compound  case  method  remark  co-desorption energy of the two gaseous products [eV]
surface-hydroxylated α-Al₂O₃(0001) with 15.3 OH_br per nm²  etch step *Al + *OH + HF(g) + H2O(g) → *Al-F + H2O(g) + H2O(g) (HF turning OH into H2O, with H2O as the proton's relay), 1.37 nm² supercell  rev-vdW-DF2//r2SCAN+rVV10  not checked against measurements; a better way to the gas may need less; a surface atom is also pulled from its site  1.74